r2SCAN+U predicts that Cr2MnZnO6 (space group R3) has a mean on site force constant (Zn) of 154 N/m, a mean on site force constant (Mn) of 450 N/m, a mean on site force constant (Cr) of 359 N/m and a mean on site force constant (O) of 234 N/m.
r²SCAN gives RhCrAlO6 (space group P42nm) a mean on site force constant (Al) of 261 N/m, a mean on site force constant (Cr) of 296 N/m, a mean on site force constant (Rh) of 550 N/m and a mean on site force constant (O) of 244 N/m.